Calculated properties

Within DFT (PBEsol), orthorhombic K2CuNbS4(1 0 0) in Fddd (5.5 Å thick film) is found to have an ionization potential (IP) of 4.04 eV.
The (001) surface of Li2TeS3 in P21/c (3.8 Å film) was studied in sX-LDA, where its ionization potential (IP) equals 6.40 eV.
Within PBEsol+D3(BJ), orthorhombic SrAu2SnS4(1 0 0) in I222 (6.5 Å thick film) is found to have an ionization potential (IP) of 5.62 eV.
A freestanding sheet of monoclinic Ge4SSe2Te in Pm (2-layer) was studied in r2SCAN+rVV10 (remark: doubtful), where its ionization potential (IP) equals 4.80 eV.
Within DFT-LDA, monoclinic CdHgZnS3(1 0 0) in P2_1 (6.0 Å thick film) is found to have an ionization potential (IP) of 5.98 eV.
Within SCAN+rVV10, a thin film exposing the (010) face of LaPTe (approximately 8 Å thick, indexed in the ordered unit cell, with Se on the outermost Te sites) is found to have an ionization potential (IP) of 4.19 eV.
trigonal RbFeO6I(11-20) in P312 (5.0 Å thick film) was studied in DFT (PBEsol), where its ionization potential (IP) equals 6.37 eV.
Within MS-PBEl, α-Mg2C3(0 0 1) (9.3 Å thick film) is found to have an ionization potential (IP) of 3.50 eV.
Within r2SCAN meta-GGA, tetragonal Na3CoO2(1 0 0) in P4_2/mnm (4.6 Å thick film) is found to have an ionization potential (IP) of 2.27 eV.
Within LAK, the (100) surface of Tl3SeF in P21/m (15.2 Å film) is found to have an ionization potential (IP) of 3.88 eV.
monoclinic InGa2Al2Sb5(0 1 0) in Cm (8.8 Å thick film) was studied in HSE06 hybrid DFT, where its ionization potential (IP) equals 5.06 eV.
Within rev-vdW-DF2, trigonal CsRhSe2(11-20) in P-3m1 (7.7 Å thick film) is found to have an ionization potential (IP) of 3.24 eV.
orthorhombic SrSeO3(1 0 0) in Pnma (6.2 Å thick film) was studied in vdW-DF-cx, where its ionization potential (IP) equals 5.43 eV.
Within HSEsol, trigonal ordered Rb0.5K2.5As(11-20) in P3m1 (5.8 Å thick film) is found to have an ionization potential (IP) of 2.07 eV.
Within DFT (PBEsol), a freestanding sheet of ScBr3 is found to have an ionization potential (IP) of 7.21 eV.
Within HSE06 hybrid DFT, monoclinic TlInF3(0 1 0) in C2/m (6.5 Å thick film) is found to have an ionization potential (IP) of 5.79 eV.
Within r2SCAN meta-GGA, monoclinic TlHfS2F(0 1 0) in P2_1/m (12.7 Å thick film) is found to have an ionization potential (IP) of 5.86 eV.
Within HSE06 hybrid DFT, the (100) surface of In4S3Se3 in C2 (9.8 Å film) is found to have an ionization potential (IP) of 6.34 eV.
Within r2SCAN+D3(BJ)-ATM, the (100) surface of Cd2ZnSeTe2 in Cmc21 (6.6 Å film) is found to have an ionization potential (IP) of 5.75 eV.
Within HSE12s, a freestanding sheet of hexagonal YFBr2 in P6_3/mmc (2-layer) is found to have an ionization potential (IP) of 8.50 eV.
orthorhombic BaMgH4(1 1 0) in Cmcm (11.8 Å thick film) was studied in r2SCAN meta-GGA, where its ionization potential (IP) equals 3.49 eV.
Within DFT-LDA, wolframite-type ScNbO4(1 1 0) in P2/c (7.3 Å thick film) is found to have an ionization potential (IP) of 7.20 eV.
A freestanding sheet of Y2CI2 was studied in vdW-DF2, where its ionization potential (IP) equals 5.42 eV.
orthorhombic MgCd2Zn2S5(1 0 0) in Imm2 (7.9 Å thick film) was studied in HISS+SOC, where its ionization potential (IP) equals 6.96 eV.
tetragonal NaTlO2(1 0 1) in I4_1/amd (8.5 Å thick film) was studied in DFT (PBEsol), where its ionization potential (IP) equals 4.76 eV.
An I(Br) center in a sheet of NbS2Br2 (1 in every 12 substituted) was studied in DFT (PBEsol), where its ionization potential (IP) equals 5.52 eV.
cubic Cs2KRhCl6(1 1 0) in Fm-3m (14.9 Å thick film) was studied in DFT-LDA, where its ionization potential (IP) equals 5.47 eV.
Within DFT (PBEsol), monoclinic SrSnS2(1 0 0) in P2_1/m (12.6 Å thick film) is found to have an ionization potential (IP) of 4.52 eV.
Within r2SCAN meta-GGA, a freestanding sheet of HfSn4SSe9 (remark: doubtful) is found to have an ionization potential (IP) of 6.19 eV.
Within DFT-LDA, the (100) surface of Pb2SeTe in I41/amd (9.4 Å film) is found to have an ionization potential (IP) of 4.72 eV.
The (11-20) surface of Al2PSb in R3m (10.3 Å film) was studied in DFT (PBEsol), where its ionization potential (IP) equals 5.01 eV.
Within DFT (PBEsol), rhombohedral Na2Li2CaBi2(11-20) in R-3m (4.9 Å thick film) is found to have an ionization potential (IP) of 3.18 eV.